* clean (001) surface of anatase TiO2, etch step CH2F2(g) → CH2 (on 2 O) + 2 F (each on 1 Ti), with the surface's Ti-O and Ti-O parted (CH2F2 breaking its C-F bond), 1.28 nm² slab cell: r2SCAN+rVV10 (remark: the surface is metastable, as it has a lower form) F-C distance at the transition state (a bond that the reaction breaks) 1.77 Å, lower bound on the transition state's imaginary frequency 544 cm-1
* Ge(100)-(2×1), with one H on each dimer atom, after adsorbing 1.6 O per nm², reaction O(g) → O(surface), 1.28 nm² cell: r2SCAN+rVV10 (remark: this method missed its lab check on metals; a rebuilt layer, which a real surface needn't reach) mean reaction energy (from zero up to this coverage) -5.46 eV
* MFM capacitor at V = 0 (film: Pca21 ZrO2 (001), both electrodes: Mo (110)), 8 cation planes thick, bcc Mo strained to fit the film, abrupt single-domain model, polarization counted from cubic fluorite, with 1/2 N added for each outermost cation at its top interface, polarized away from the top interface: r2SCAN+rVV10 (remark: not checked against measurements) shift of the top interface's electron barrier from the stoichiometric interface's 0.10 eV
* SiH4* on CH2CHCH2-precovered Ni-terminated δ-Ni2Si(100) (cell axes ordered b < a < c, 2.9 CH2CHCH2 per nm²), slab cell with a surface area of 1.05 nm²: r2SCAN+rVV10//rev-vdW-DF2 (remark: the same calculation in rev-vdW-DF2 missed its lab check on clean surfaces; the layer rearranges into a higher form than its reference, and a lower one may exist) adsorption energy (negative if bound) -1.52 eV, change in adsorption energy from the clean surface (positive if weaker) 0.49 eV
* amorphous In-Ga-Zn oxide (In:Ga:Zn = 1:1:4), O atom (bonded to 1 In and 3 Zn at 1.98 to 2.12 Å), defect-free, quenched sample 5: r2SCAN with semicore states (remark: such values missed their lab check; a learned potential made the glass) quadrupole coupling C_Q of ¹⁷O -2.02 MHz
* bond-breaking step HCOOH* → CHOH* + oxygen adatom on ruthenium (0001) with a preadsorbed CH2CHCHCH2 density of 2.0 nm⁻², slab cell with a surface area of 1.02 nm²: optB88-vdW//rev-vdW-DF2 (remark: the same calculation in rev-vdW-DF2 missed its lab check on clean surfaces' barriers; an adsorbed state may be short-lived) reverse activation barrier from the separately adsorbed products 1.12 eV
* crystalline MgF2 in P42/mnm, etch reaction MgF2(s) + THF(g) → MgF2(THF)(g): r2SCAN+rVV10 overall reaction energy per atom removed 3.04 eV
* a-SiO2 functionalized with OH at 4.1 groups/nm², surface O atom (bonded to Si, and to Hf of the adsorbate; 0.7 Å below the adsorbate-free surface's top heavy atom) beside reacted Hf(OiPr)4 (split into C9H21HfO3 (on O) and C3H7O (on Si)), adsorbed at a surface density of 0.34 × 10¹⁴ per cm²: r2SCAN+rVV10 (remark: one small patch, and a learned potential made the glass; the surface is metastable, as it has a lower form; other products may be lower) bond length O-Si 1.58 Å, bond length O-Hf (to the adsorbate) 2.02 Å
* amorphous In-Zn oxide (In:Zn = 1:2), In atom (bonded to 5 O; 2.93 Å from the defect) at an O vacancy (charge 0; the missing O was bonded to 1 In and 3 Zn; nearest metals Zn at 1.5 Å, Zn at 1.7 Å, Zn at 1.8 Å, In at 2.8 Å and In at 2.9 Å): LAK on r2SCAN geometries (remark: such values missed their lab check, which had only other elements; a learned potential made the glass) quadrupole coupling C_Q of ¹¹⁵In 139 MHz
* HCl-exposed hydroxylated m-HfO2(001) (starting surface 7.6 bridging OH/nm², HCl uptake 0.9 per nm²), removal of one surface atom as H2O(g), 1.05 nm² slab cell: HSE06//r2SCAN+rVV10 (remark: not checked against measurements; an upper bound) removal energy (at the easiest site found, with any ligands taken from the surface) 1.61 eV
* In atom occupying an Ru site in amorphous Ru46W28N26, averaged over the different sites: DFT (r2SCAN) (remark: a learned potential made the glass) Bader charge of In 0.59 e, Bader volume of In 14.9 Å³, magnetic moment of In 0 μB, distance from In to its nearest atom 2.37 Å
* adsorbate-free Ir(111), band of the C-C stretch of CH bonded to two C and Co (the lower in wavenumber of 2 such; one mode per cell) at the reacting site after the step CoCp(CO)2 → Co(C5H5)(CO)* + CO*, 1.0 nm² per periodic cell: r2SCAN+rVV10 (remark: such values missed their lab check in r2SCAN+rVV10; the product may have lower forms) harmonic wavenumber 1138 cm-1, harmonic wavenumber with D in place of H 1079 cm-1